Crystal & Symmetry & System & Functional & Lowest Γ-point phonon frequency excluding acoustic modes (imaginary reported as negative) [cm^-1] \\
\hline
tetragonal WSi₂ & I4/mmm, no. 139 & biaxially strained by -1.5% in the (001) plane & DFT-PBEsol & 279.3 \\